According to r2SCAN with spin-orbit coupling, NbKSe2 (P6_3/mmc) (temperature: 600, doping: 19) has a conductivity mass with 10¹⁹ electrons per cm³ at 600 K of 0.97 mₑ, a peak power factor with electrons at 600 K for 10 fs of 60.0 μW/(cm K²), a peak power factor with electrons at 600 K for 10 fs along the best axis of 63.5 μW/(cm K²), a conductivity mass with 10¹⁹ holes per cm³ at 600 K of 0.73 mₑ, a peak power factor with holes at 600 K for 10 fs of 18.8 μW/(cm K²) and a peak power factor with holes at 600 K for 10 fs along the best axis of 30.6 μW/(cm K²).